Simulation summary

* gaseous As(SiH3)2⁺, singlet, rearranged, cation of: bis(silyl)arsenic: ωB97X-D3(BJ) Hirshfeld charge on As 0.17 e
* gaseous PtCl(CO)2: ωB97M-V//ωB97X-D3(BJ) spin multiplicity M of the ground electronic state 2
* face-centered cubic Rh, Ti_Rh: DFT-PBEsol (remark: this method missed its lab check) defect relaxation volume 1.0 Å³, strain derivative of the formation energy under tensile biaxial strain in the (111) plane -28 meV/%, slope of defect formation energy vs. axial tensile strain, uniaxial stress in the [100] direction -7 meV/%
* bare silicon (001) wafer surface, 2×1 reconstructed, reaction C2H4(g) → C2H4* (addition to dangling bonds; one C atom bonds to each site) at neighbouring atoms of two dimers in one row (bare Si and bare Si), 2.36 nm² slab cell: transition-state theory on HSE06-D3(BJ)//r2SCAN+rVV10 (remark: r2SCAN+rVV10 missed its lab check on barriers; a state with two lone dangling bonds may have a lower, spin-polarized form) decadic logarithm of the rate per available site in 1/s, from the gas phase over the barrier, at 1 Torr and 800 °C 4.4, decadic logarithm of the rate per available site in 1/s, from the gas phase over the barrier, at 1 Torr and 1000 °C 4.1, log10 of the rate coefficient in s⁻¹ for crossing the barrier out of the adsorbed state at 400 °C 10.8, log10 of the rate coefficient in s⁻¹ for crossing the barrier out of the adsorbed state at 600 °C 11.3, log10 of the rate coefficient in s⁻¹ for crossing the barrier out of the adsorbed state at 800 °C 11.5, log10 of the rate coefficient in s⁻¹ for crossing the barrier out of the adsorbed state at 1000 °C 11.7
* polar orthorhombic (Pca21) Hf0.5Zr0.5O2 with Ti on 18.8% of the cation sites, stress-free, one quasi-random Hf13Zr13Ti6O64 cell, single domain, axis 1 the long one and 3 along the polarization as counted from fluorite: DFT-r2SCAN (remark: not checked against measurements) d33,f (clamped film, along c) -7.23 pm/V
* clean W(110), reaction Mo(cht)(CO)3 → C10H7MoO3* + H* (by C-H scission; Mo(cht)(CO)3 = tricarbonyl(cycloheptatriene)molybdenum) at a full inhibitor layer of (dimethylamino)trimethylsilane (bound by SiMe3(NMe2) → SiC5H14N* + ½ H2; 2.0 per nm²), A = 1.48 nm², P = 10 Pa: transition-state theory on optB88-vdW//r2SCAN+rVV10 (remark: not checked against measurements; the inhibitors move aside, over an unknown barrier; with estimated vibrations) Arrhenius activation energy of the reaction from the adsorbed state at 250 °C 1.37 eV, log10 of the first-order rate constant for reaction of the adsorbed species, in s⁻¹, at 250 °C -3.8, lg(k_rev/s⁻¹), T = 250 °C 3.2, base-10 logarithm of the reactive sticking coefficient, 250 °C -15.1
* Ni substituting for one Ru atom 0.8 Å beneath the stepped Ru(10-15) surface: rev-vdW-DF2 vertical position of Ni above the clean surface's outermost atoms -0.77 Å, off-site displacement of Ni 0.04 Å, d_min(Ni–Ru) 2.57 Å, Bader net atomic charge Q(Ni) -0.01 e, largest atomic displacement in the host lattice 0.05 Å
* amorphous HfO2 with 6.7 OH per nm², reaction [I]* + HfCl4 → Cl* + [I]HfCl3* at a full inhibitor layer of iodoethane (bound by EtI → C2H5* + I*; 1.7 per nm²), less one molecule per cell,, 1.19 nm² cell: optB88-vdW//r2SCAN+rVV10 (remark: not checked against measurements; one patch of a glass that a learned potential made) ΔETS (vs. separated reactants) -0.35 eV, barrier height measured from the adsorbed state 1.99 eV, reaction energy between isolated reactants and isolated products 0.16 eV
* amorphous InGaZnO4 of low density (5.53 g/cm³), O atom (bonded to 3 In and 1 Zn at 2.05 to 2.15 Å), defect-free, quenched sample 6: DFT-r2SCAN (remark: such values missed their lab check; a learned potential made the glass) ¹⁷O quadrupolar coupling constant C_Q -2.94 MHz, quadrupole asymmetry parameter η 0.16
* oxygen–mercury neutral-atom pair in isolation, lowest-energy spin-unrestricted solution found: scalar-relativistic LDA (remark: unlike r2SCAN's) number of excess majority-spin electrons at a distance of 2 Å 0.00
* ScNi4As2 (P4_2/mnm), r2SCAN-optimized geometry: r2SCAN + Boltzmann transport with a constant mean free path (remark: this method missed its lab check; the mean Hall coefficient's sign depends on the scattering that is assumed; so anisotropic that a polycrystal's value can lie far from the mean) 295 K ordinary Hall coeff. (low field, B along a, − for electrons, + for holes) -2.81 ×10⁻¹⁰ m³/C, normal Hall coefficient at 295 K in a weak magnetic field parallel to c (negative for n-type conduction) -1.93 ×10⁻¹⁰ m³/C, orientationally averaged weak-field ordinary Hall coefficient at 295 K -2.51 ×10⁻¹⁰ m³/C
* AlMe3 adsorbed on bare Pt(111), coverage 0.94 per nm², reacted: split into AlCH3 (on Pt) and 2 × CH3 (on Pt), 2 Al-C bonds opened: rev-vdW-DF2 (remark: the same calculation in r2SCAN+rVV10 missed its lab check; counts from the monomer, though the vapour can be largely dimers; other products may be lower) adsorption energy of the reacted state relative to the gas-phase molecule (negative if exothermic) -3.43 eV